formula & symmetry & method & remark & ΔH$_{f}$ [eV/atom] \\
\hline
Ti$_{7}$Cu$_{3}$Al$_{4}$ & P4mm & DFT-LDA & doubtful: it includes the strain energy of another functional's geometry & -0.3 \\
NbNBr & Pmn2$_{1}$ & DFT-LDA & doubtful: it includes the strain energy of another functional's geometry & -1.1 \\